Simulation summary

formula	symmetry	case	functional	result
Mg₄Hg₂TeS₅	P1	-	PET-OMAD-S (machine-learned potential)	polycrystalline transverse sound velocity 1.861 km/s; θD^el 214.0 K
Sc3N2	P-3m1	+1% biaxial strain in the (0001) plane	DFT (r2SCAN)	minimum optical phonon frequency ω_min at the Γ point (imaginary modes negative) 150.0 cm⁻¹
YCuSeTe	R3̄m	constrained to the LaCuSeTe lattice	GW (G0W0 from r2SCAN)	calculated Eg^dir 1.514 eV
BaRh₃B₂	P6/mmm	-	SevenNet-0 (machine-learned potential)	formation enthalpy -0.44 eV atom⁻¹